trizirconium tetranitride (Fd-3m), temperature: 300 by r2SCAN meta-GGA -> lattice thermal conductivity along the most conductive direction at 300 K (BTE, r2SCAN) 9.09 W/m·K, directionally averaged lattice thermal conductivity κl at 300 K for a monoisotopic composition (Peierls–Boltzmann equation, r2SCAN) 9.18 W/m·K, proportion of the scattering of heat-conducting phonons due to four-phonon processes at 300 K with the r²SCAN meta-GGA 7 %, phonon mean free path at 50% cumulative lattice thermal conductivity at 300 K (BTE, r2SCAN) 68.4 nm, κ_lat along the a axis at 300 K from the phonon Boltzmann equation in r2SCAN 9.09 W/m·K, κph(300 K) parallel to b from the Peierls–Boltzmann equation at the r²SCAN level 9.09 W/m·K
orthorhombic CaGe2O5 by r2SCAN meta-GGA -> lattice thermal conductivity along the most conductive direction at 300 K (BTE, r2SCAN) 11.96 W/m·K, phonon thermal conductivity divided by linear expansion coefficient at 300 K from r2SCAN 1.48 MW/m